First-principles data

When ScAlO3 [R32] is calculated with DFT-PBE, the unit-cell parameter a is 5.111 Å, the length of lattice vector c is 13.71 Å, the theoretical density is 3.852 g/cc and the mean nearest-neighbour (NN) spacing is 1.972 Å. As measured, ScAlO3 (perovskite, Pnma) has a density of 4.28 g/cm³.
We ran DFT-PBEsol on rutile O₂W (-0.8% biaxial strain in the (001) plane) and found that its unit-cell parameter a is 4.925 Å, its length of lattice vector c is 2.694 Å, its theoretical density is 10.97 g/cc, its mean nearest-neighbour (NN) spacing is 1.957 Å, its shortest O–neighbor distance in the first coordination shell is 1.957 Å and its longest O–neighbour distance in the first coordination sphere is 2.035 Å. When unstrained O2W (monoclinic, P21/c) is measured, the density is 10.8 g/cm³ (298 K).